{"formula": "monoclinic KNaO", "sg": "C2/c", "xc": "DFT-PBE", "crystallographic density D_x [g/cm³]": 2.18, "signed distance to the hull of all other phases (positive above) [meV/atom]": 38, "cohesive energy E_c [eV per atom]": 2.76}
{"formula": "monoclinic BaSeF", "sg": "P2₁/c", "xc": "r²SCAN+rVV10", "formation energy per atom [eV per atom]": -2.85}
{"formula": "tetragonal ZnTiN₂ (zinc titanium nitride)", "sg": "I4₁/amd", "xc": "DFT (r2SCAN)", "net magnetic moment μ [μ_B/atom]": 0.00}
{"formula": "trigonal RbScCr₂O₈", "sg": "P3̄m1", "xc": "DFT (r2SCAN)", "formation energy per atom [eV per atom]": -2.37}
{"formula": "orthorhombic SnBr₂ (tin dibromide)", "sg": "Pmn2₁", "xc": "DFT (r2SCAN)", "crystallographic density D_x [g/cm³]": 4.31, "cohesive energy E_c [eV per atom]": 2.77, "experimental value": "SnBr2 (Pnma): density 4.92 g/cm³, cohesive energy 193 kcal/mol (298 K)"}
{"formula": "monoclinic Sc₄Be₃Ge₄", "sg": "C2/m", "xc": "a learned potential", "E(lowest other structure from search) − E(this crystal) after MLIP-only relaxation of both [meV/atom]": -16}
{"formula": "orthorhombic AgCoF₃", "sg": "Cmmm", "xc": "r²SCAN+U", "crystallographic density D_x [g/cm³]": 6.06}
{"formula": "tetragonal KAg₂PS₄", "sg": "I4̄2m", "xc": "hybrid DFT (HSE06)", "calculated direct band gap [eV]": 2.80}
{"formula": "monoclinic CaMgB₄O₈", "sg": "C2", "xc": "DFT (r2SCAN)", "formation energy per atom [eV per atom]": -2.79}
{"formula": "MnGeAs2", "sg": "I-42d", "xc": "DFT-PBE", "net magnetic moment μ [μ_B/atom]": 0.00}
{"formula": "orthorhombic ordered Sr₀.₅Ca₀.₅SO₄", "sg": "Amm2", "case": "gap: HSE06", "xc": "the Bethe-Salpeter equation (on r²SCAN's bands)", "lowest singlet exciton binding energy from the Bethe–Salpeter equation [eV]": 1.388, "E(first bright exciton) − E(S_1) [meV]": 100, "first bright exciton's total oscillator strength [per nm³]": 0.33, "oscillator strength f of the lowest-energy bright exciton, maximized over light polarization [per nm³]": 1.0, "energy of the lowest singlet exciton relative to the lowest triplet [meV]": 401.3}
{"formula": "hexagonal CsVF₃", "sg": "P6₃/mmc", "xc": "r²SCAN+U", "crystallographic density D_x [g/cm³]": 4.36, "signed distance to the hull of all other phases (positive above) [meV/atom]": 22}
{"formula": "cubic Nd₂N₃", "sg": "I4̄3d", "xc": "r²SCAN+rVV10", "incompressibility [GPa]": 153}
{"formula": "monoclinic Cs₂CdIBr₃", "sg": "Cc", "xc": "r²SCAN+rVV10", "formation energy per atom [eV per atom]": -1.55}
{"formula": "cubic LiMoO₂", "sg": "Fd3̄m", "xc": "r²SCAN+U+rVV10", "calculated direct band gap [eV]": 3.09}
{"formula": "rhombohedral LiLuO₂", "sg": "R3̄m", "xc": "DD-r²SCANH with spin-orbit coupling", "DD-r2SCANH minimum direct gap minus fundamental gap [eV]": 0.41}
{"formula": "tetragonal NaAgI₂", "sg": "P4/mmm", "xc": "DFT (r2SCAN)", "volume per atom [Å³ per atom]": 30.7}
{"formula": "monoclinic PdSO₄ (palladous sulfate)", "sg": "C2/c", "xc": "r²SCAN+U", "formation energy per atom [eV per atom]": -1.16}
{"formula": "monoclinic BaAg₂TiSe₄", "sg": "P2/c", "xc": "DFT (r2SCAN)", "formation energy per atom [eV per atom]": -1.14}
{"formula": "KNaMoO4", "sg": "P3", "xc": "DFT (r2SCAN)", "formation energy per atom [eV per atom]": -2.24}
{"formula": "tetragonal CsBF₄ (cesium fluoborate)", "sg": "P4/nmm", "xc": "hybrid DFT (HSE06)", "calculated direct band gap [eV]": 9.73, "crystallographic density D_x [g/cm³]": 3.42, "signed distance to the hull of all other phases (positive above) [meV/atom]": 24, "experimental value": "CsBF4 (barite type, Pnma): density 3.305 g/cm³"}
{"formula": "tetragonal CrAsO₄ (chromic arsenate)", "sg": "I4₁md", "case": "double counting: following, kelvin: 600", "xc": "PBEsol+DMFT at 600 K, paramagnetic", "largest persistent on-site moment along one axis in the paramagnetic DMFT solution [Bohr magnetons]": 2.9, "maximum DMFT instantaneous local moment √⟨m_z²⟩ [Bohr magnetons]": 3.07}
{"formula": "BaAl2S4", "sg": "Ama2", "xc": "an optimally tuned hybrid with spin-orbit coupling", "calculated bandgap energy [eV]": 5.74, "experimental value": "BaAl2S4 (cubic, Pa-3): band gap 4.1 eV"}
{"formula": "WMoO6", "sg": "Pc", "case": "no spin", "xc": "DFT (r2SCAN)", "crystallographic density D_x [g/cm³]": 5.80, "cohesive energy E_c [eV per atom]": 6.01}
{"formula": "CrPd7Si", "sg": "P4/nmm", "xc": "DFT (r2SCAN)", "maximum on-site magnetic moment [Bohr magnetons]": 3.42, "magnetization [T]": 0.00, "magnitude of the spin polarisation P at the Fermi energy [%]": 0.0, "ferromagnetic stabilization energy relative to the lowest competing magnetic order [meV per magnetic atom]": -402}
{"formula": "rhombohedral RbPd₃AsTe₃", "sg": "R3m", "xc": "r²SCAN+rVV10", "volume per atom [Å³ per atom]": 29.6}
{"formula": "B2 YCd", "sg": "Pm-3m", "xc": "DFT (r2SCAN)", "G [GPa]": 31.3, "Young's modulus (Y) [GPa]": 80}
{"formula": "NbNi2B2", "sg": "C2/m", "xc": "DFT-PBE", "net magnetic moment μ [μ_B/atom]": 0.00}
{"formula": "rhombohedral FeVO₃", "sg": "R3c", "xc": "r²SCAN+U", "maximum on-site magnetic moment [Bohr magnetons]": 3.86, "magnetization [T]": 0.00, "ferromagnetic stabilization energy relative to the lowest competing magnetic order [meV per magnetic atom]": -165, "experimental value": "FeVO3 (phase not stated): saturation moment per atom 0.03 μB (4.2 K, at 11 kG, weak net moment, vibrating coil magnetometer)"}
{"formula": "rutile ruthenia", "xc": "r²SCAN+rVV10", "net magnetic moment μ [μ_B/atom]": 0.00}
{"formula": "α-SnSe", "sg": "Pnma", "xc": "DFT-PBE", "crystallographic density D_x [g/cm³]": 5.87, "signed distance to the hull of all other phases (positive above) [meV/atom]": -123, "cohesive energy E_c [eV per atom]": 3.33, "experimental value": "density 6.13 g/cm³, cohesive energy 619 kJ/mol, or 3.21 eV per atom (heats of formation)"}
{"formula": "NaLi2AlF6", "sg": "Pc", "xc": "r²SCAN+rVV10", "crystallographic density D_x [g/cm³]": 3.08, "signed distance to the hull of all other phases (positive above) [meV/atom]": 21, "cohesive energy E_c [eV per atom]": 4.81}